clean AlN(0001)-2×2 with Al adatoms, reaction N2H4(g) → NH2* + NH2* (dissociative adsorption; NH2 goes to the Al adatom and NH2 to the Al rest atom) at an adatom and the nearest rest atom (bare Al and bare Al), 1.00 nm² cell | r2SCAN+rVV10 | TS bond distance N-Al, shorter of the two bonds formed in the reaction 2.00 angstrom | TS bond distance N-Al, longer of the two bonds formed in the reaction 2.01 angstrom | transition-state interatomic distance of the N–N bond broken in the reaction 1.73 angstrom | lower bound on the TS imaginary frequency 875 cm-1